Computed values

Calculations on an In atom (bonded to 6 O; 3.62 Å from the defect) at interstitial H (charge -1; as H on metal; nearest metals Zn at 1.7 Å, In at 1.8 Å, Zn at 2.6 Å, Zn at 3.1 Å and Ga at 3.2 Å) in amorphous In-Ga-Zn-O (In:Ga:Zn = 5:1:3) with HSE06 on r2SCAN geometries (remark: such values missed their lab check, which had only other elements; a learned potential made the glass; usually not the lowest form at this charge) yield a C_Q(¹¹⁵In) of 166 MHz.